Calculated properties

| compound | system | functional | remark | distance from the attacked Si to the leaving O [Å] | distance from the attacked Si to the molecule's Cl [Å] | distance from the molecule's Cl to the transferred H [Å] | distance from the leaving O to the transferred H [Å] |
|---|---|---|---|---|---|---|---|
| amorphous SiO2 of ordinary density, built by bond switching | reaction Si-O + HCl → Si-Cl + H-O of one molecule with one Si-O bond, at one 1.62 Å bond picked for a low transition state, with the attacked Si bonded to 4 O, and the leaving O to 2 Si at an angle of 122° to the bond, in the product | r2SCAN+rVV10 | the glass is a bond-switching model; the attacked bond doesn't fully break | 1.82 | 2.19 | 2.33 | 1.00 |
| non-crystalline SiOCN with 11 atom % H (represented by Si40O40N18C10H14) | reaction Si-O + HCl → Si-Cl + H-O of one molecule with one Si-O bond, at one 1.62 Å bond picked as typical, with the attacked Si bonded to 3 O and 1 N, and the leaving O to 2 Si at an angle of 120° to the bond, at the transition state | r2SCAN+rVV10 | the glass is a bond-switching model; the attacked bond doesn't fully break; a higher saddle may lie on the way | 1.78 | 2.80 | 3.57 | 0.98 |